EAM (force field) gives MoNi (P4/nmm, no. 129) (remark: doubtful: it relaxed to a cell whose proportions differ from the given one's by over 8%) a mean atomic volume of 14 Å³ per atom.

HSE12s predicts that ScRhFeCd (I-4m2) (remark: doubtful: it relaxed to a cell whose proportions differ from the given one's by over 8%) has a mean atomic volume of 17 Å³ per atom.